Computed values

Compound  Case  Theory  Remark  Relaxation energy (charge +1, from the geometry of charge 0) [eV]  Huang Rhys factor (charge +1, from the geometry of charge 0)  Effective phonon energy (charge +1, along the +1/0 configuration coordinate) [meV]  Effective phonon energy (charge 0, along the +1/0 configuration coordinate) [meV]
m-HfO$_{2}$  (O$_\text{i}$ + H$_\text{i}$) complex, spin magnetic moments of 0 and 1 μB in charge states +1 and 0, respectively, metastable in charge state 0  HSE06  a lower electronic state was found; one charge is never the lowest (negative U); such values missed their lab check  2.80  57  47  32